Simulation summary

Calculations on SbAsO₃ in Pbca, orthorhombic with HSE06+D3 yield a calculated least direct gap of 3.45 eV, a calculated band gap with spin-orbit coupling of 3.43 eV, a density of 5.09 g/cm³ and an energy above competing phases of 33 meV/atom.